Computed values

According to TASK, H interstitial near the SiO₂–Si(001) interface (0.6 Å deep in the amorphous SiO₂ measured from interface #1, number of Si bonds 2 for charge +1 e and 1 for charge -1 e) (remark: one site in one model; shallow levels aren't counted; its rebonding leaves an atom further out short of a bond; its depth differs with its charge) has an energetically favored charge state with EF at the VBM of silicon of 1 e and a most stable charge state for a Fermi level at the Si conduction-band edge of -1 e.

At the DFT (r2SCAN) level, interstitial H near the interface of HfO2/SiO2 on Si(001) (model 2) (0.6 Å into the Si from interface 4, the lower (001) face of Si against SiO2, bonded to 1 O at charge +1, bonded to 1 Hf + 1 Si at charge -1) (remark: one site in one model; shallow levels aren't counted; its depth differs with its charge) shows an energetically favored charge state with EF at the VBM of silicon of 1 e and a most stable charge state for a Fermi level at the Si conduction-band edge of -1 e.